Calculated properties

According to PW91, willemite-II silicon nitride (remark: doubtful: it includes the strain energy of another functional's geometry) has an energy relative to the P63/m structure of 99.33 meV/atom. At the PBE level, beta-germanium nitride (P6₃/m, No. 176) (started as P63) shows an energy relative to the P63/m structure of 0.00 meV/atom.